DFT results

Task: estimate the PET-MAD-S 1.6 (machine-learned potential) result for InGa4As4Bi in Imm2 (remark: without LO-TO splitting).
Answer: highest phonon wavenumber at q = 0 (without LO–TO splitting) 260 cm^-1

Task: estimate the hybrid DFT (HSE06) result for AgAlSn in F4̄3m.
Answer: elastic stiffness coefficient c44 18.84 GPa, Poisson's ratio from the Hill-averaged bulk and shear moduli 0.412, longitudinal sound velocity vl (polycrystalline) 3.642 km/s, transverse acoustic velocity vT in polycrystalline form 1.409 km/s and θD from elastic constants 169.7 K

Q: What does DFT (LDA) give for Sc₃PtGa₅ in P6̄2m?
A: The E_form is -0.86 eV/atom.

Task: estimate the DFT (r2SCAN) result for SrGeSeO₆ in P312 (remark: without LO-TO splitting).
Answer: highest phonon wavenumber at q = 0 (without LO–TO splitting) 738 cm^-1

Task: estimate the PBEsol+U result for VInF₃ in Pm3̄m (under biaxial strain of -2% in the (111) plane).
Answer: magnetic moment per atom 0.00 μ_B/atom

Q: What does DFT (LDA) give for GaAl₃PN₃ in Pm?
A: The density of states within about 0.2 eV of the Fermi energy is 0.064 states/eV per atom.

Task: estimate the DFT (r2SCAN) result for AlNbO₄ in I4̄m2 (under biaxial strain of -1% in the (001) plane).
Answer: calculated direct gap Eg,dir 2.184 eV

Q: What does r2SCAN+D3(BJ) give for 1T-SnSe₂ in P3̄m1 (+2% strain along [0001], no Poisson relaxation)?
A: The average distance from each atom to its closest neighbor is 2.714 Å, the shortest Sn–neighbor distance in the first coordination shell is 2.714 Å and the distance from tin to the furthest atom in its first coordination sphere is 2.714 Å.